DFT results

According to r2SCAN with semicore states, a Zn atom (bonded to 4 O at 1.96 to 2.00 Å) in InGaZnO4 (amorphous, low density, 5.53 g/cm³) (defect-free, quenched sample 4) (remark: such values missed their lab check; a learned potential made the glass) has a zinc-67 quadrupolar coupling C_Q of 21.1 MHz.